Simulation summary

ZnGa4As4S [R3m] was studied in r²SCAN + spin-orbit coupling (remark: The undoped crystal's own electrons and holes change the coefficient by 10 μV/K or more up to 10¹⁸ per cm³ at 900 K, and the second set's often at heavier doping and lower temperature too. Those values hang on the gap, and on giving electrons and holes the same relaxation time. r2SCAN usually makes a gap too narrow. HSE06 gives these bands a gap of 1.32 eV), where its ratio of a-axis electrical conductivity to relaxation time at 600 K without doping equals 0.00031 ×10¹⁸ per Ω m s, its ratio of a-axis electrical conductivity to relaxation time at 900 K without doping equals 0.012 ×10¹⁸ per Ω m s, its conductivity-to-relaxation-time ratio (undoped, c direction, 600 K) equals 0.00021 ×10¹⁸ per Ω m s and its conductivity-to-relaxation-time ratio (undoped, c direction, 900 K) equals 0.0069 ×10¹⁸ per Ω m s.
Ca$_3$SiO [Imma] was studied in HSE06 + spin-orbit coupling, where its ratio of a-axis electrical conductivity to relaxation time at room temperature without doping equals 1.9e-05 ×10¹⁸ per Ω m s, its ratio of a-axis electrical conductivity to relaxation time at 600 K without doping equals 0.018 ×10¹⁸ per Ω m s, its ratio of a-axis electrical conductivity to relaxation time at 900 K without doping equals 0.23 ×10¹⁸ per Ω m s, its undoped electrical conductivity over relaxation time along the b axis at room temperature equals 2.2e-05 ×10¹⁸ per Ω m s, its undoped electrical conductivity over relaxation time along the b axis at 600 K equals 0.020 ×10¹⁸ per Ω m s and its undoped electrical conductivity over relaxation time along the b axis at 900 K equals 0.24 ×10¹⁸ per Ω m s.
Within r²SCAN + spin-orbit coupling, La3Si3Cl2 [C2/m] (remark: The undoped crystal's own electrons and holes change the coefficient by 10 μV/K or more up to 10²¹ per cm³ at 300 K, up to 10²¹ at 600 K and up to 10²¹ at 900 K, and the second set's often at heavier doping and lower temperature too. Those values, of which some even have their sign reversed, hang on the overlap, and on giving electrons and holes the same relaxation time. r2SCAN can close a real gap. HSE06 gives these bands no gap) is found to have an undoped electrical conductivity over relaxation time along the third principal axis at room temperature of 7.7 ×10¹⁸ per Ω m s, an undoped electrical conductivity over relaxation time along the third principal axis at 600 K of 6.9 ×10¹⁸ per Ω m s and an undoped electrical conductivity over relaxation time along the third principal axis at 900 K of 6.4 ×10¹⁸ per Ω m s.
Within HSE06 + spin-orbit coupling, SrSnOTe [Pnma] is found to have an undoped conductivity σ divided by scattering time τ at 900 K of 0.0012 ×10¹⁸ per Ω m s.